DFT results

Task: estimate the ωB97M-V/SMD//B3LYP-D4 result for the Zn-O bond-breaking step in the etching of In, Ga, Zn or Sn oxide (e.g. IGZO or ITO, modeled by the Zn(OH)(H2O)2-OGa(OH)2(H2O) cluster) by aqueous HF2⁻ (3 extra explicit H2O, [etchant] = 1 M, incoming ligand coordinates to the metal first) (remark: this method missed its lab check; includes the metal's uptake of water; the metal may hold too few waters; forms with a further bridge, which can be much lower, were left out).
Answer: relative electronic energy of intermediate 2 with the bond uncleaved and a new ligand other than water at the metal center (separated reactants = 0) -111.0 kJ mol⁻¹ and ΔE(TS3, Zn–O cleavage) relative to isolated reactants -94.8 kJ mol⁻¹